{"compound": "CH₃CC adspecies on the Al termination of CuAl₂(001) (theta phase)", "method": "rev-vdW-DF2", "remark": "the surface itself rearranges", "closest C(ads)–Al(surf) contact [Å]": 2.00, "max. C-C bond length (adsorbate) [Å]": 1.51, "C–H bond length in the adsorbate [Å]": 1.10}
{"compound": "AlN(101̄0) with Al-NH₂ and N-H surface groups, one on each top Al and N atom", "system": "reaction N-H* + N-AlMeCl* → (N)2AlCl* + CH4 (later ligand exchange; following N-H* + AlMe2Cl → N-AlMeCl* + CH4; the grafted Al is bonded to one N and one NH2 of the surface), cell cross-section 0.93 nm² parallel to the surface", "method": "r2SCAN+rVV10", "TS distance between the H and C atoms that become bonded [Å]": 1.36, "TS distance between the Al and N atoms that become bonded [Å]": 1.98, "d(N–H) at the TS (bond cleaved) [Å]": 1.41, "d(Al–C) at the TS (bond cleaved) [Å]": 2.28, "lower bound on the imaginary mode frequency at the first-order saddle point [1/cm]": 1279}